When the (100) surface of ScAlGe (space group Cmcm) (7.9 Å film) is calculated with DFT-PBEsol, the E_surf is 1.37 J/m². When an α-lithium magnesium nitride(1 1 0) slab (space group #216) (8.8 Å thick film) is calculated with MACE-MPA-0 (machine-learned potential), the E_surf is 1.23 J/m². We ran DFT-HSE06 on a Hf4Rh3Zn(1 0 0) slab (space group #139) (9.2 Å thick film) (remark: doubtful: it includes the strain energy of another functional's geometry) and found that its E_surf is 1.56 J/m². When the (100) surface of CaMgSb2 (space group Pmmn) (10.9 Å film) is calculated with DFT-PBEsol, the E_surf is 0.83 J/m². We ran DFT-PBEsol on a (1 1 0) slab of rutile (titanium dioxide) (6.5 Å thick film) and found that its E_surf is 0.43 J/m². When TiO2 (rutile, P42/mnm) is measured, the mean surface energy is 2.2 J/m² (anhydrous surface). We ran vdW-DF-cx on the (100) surface of Hf2NiSi2 (space group P4/mbm) (12.3 Å film) (remark: doubtful: it includes the strain energy of another functional's geometry) and found that its E_surf is 2.44 J/m². When a (1 1 0) slab of copper(III) oxide (Cu2O3) (space group #43) (11.2 Å thick film) is calculated with r2SCAN+rVV10, the E_surf is 1.78 J/m². We ran r2SCAN+rVV10 on the (10-10) surface of Fe2Co (space group P-3m1) (10.3 Å film) (remark: doubtful: it includes the strain energy of another functional's geometry) and found that its E_surf is 3.23 J/m². We ran DFT-PBEsol on the (100) surface of SrCuZnGe2 (space group P4/nmm) (4.3 Å film) and found that its E_surf is 0.89 J/m². We ran DFT-HSE06 on a (1 0 0) slab of dicalcium cuprate (Ca2CuO3) (space group #71) (8.1 Å thick film) (remark: doubtful: it includes the strain energy of another functional's geometry) and found that its E_surf is 1.57 J/m². When a TaNb2As(1 1 0) slab (space group #82) (14.5 Å thick film) is calculated with DFT-PBEsol, the E_surf is 1.99 J/m². When a Cd2HgS2Se(1 0 0) slab (space group #36) (18.9 Å thick film) is calculated with DFT (LDA) (remark: doubtful: it includes the strain energy of another functional's geometry), the E_surf is 0.45 J/m².